DFT results

formula	symmetry	system	theory	remark	E_f [eV]
Ca2ZnGa3Al4	P-4m2	neutral Ga vacancy (4-fold site), 30-atom cell, from the pure elements	MACE-MPA-0 (machine-learned potential)	-	0.72
ZrPdSi	Pnma	neutral Pd-on-Zr antisite, 24-atom cell, from the pure elements	DFT (r2SCAN)	-	2.32
Ti4Pt4Ge3Si	Cm	neutral Pt-on-Ge antisite (Pt_Ge) (site 1 of 3), 36-atom supercell, referenced to the pure elements	r2SCAN+D3(BJ)-ATM	doubtful: it includes the strain energy of another functional's geometry	2.47
strontium platinum palladium silicide (Sr2PtPd3Si4)	C222	neutral Pd monovacancy (V_Pd) (4-fold site), 30-atom supercell, referenced to the pure elements	MACE-MPA-0 (machine-learned potential)	-	1.80
In3Ga3PSb5	Pmm2	neutral P-on-Sb antisite (site 1 of 3), 24-atom cell, from the pure elements	r2SCAN+SOC	doubtful: it includes the strain energy of another functional's geometry	-0.20
VMoMnFeAl	R3m	neutral vanadium-on-Al antisite, 35-atom supercell, referenced to the pure elements	r2SCAN+rVV10	-	1.02
Sc3HfSn2C2	P3m1	neutral C vacancy (next to 3 Hf and 3 Sc), 32-atom cell, from the pure elements	PET-OMat-S (machine-learned potential)	-	2.78
Sr6ZnBi2	P31m	neutral Sr vacancy (4-fold site), 27-atom cell, from the pure elements	DFT (LDA)	doubtful: it includes the strain energy of another functional's geometry	1.01